rev-vdW-DF2 predicts that PbSiCSn (space group P3m1, trigonal) (at 1 GPa) has a volume of 21 Å³ per atom. PBEsol predicts that InGaAl₂S₆ (space group R3, rhombohedral) has a volume of 18 Å³ per atom.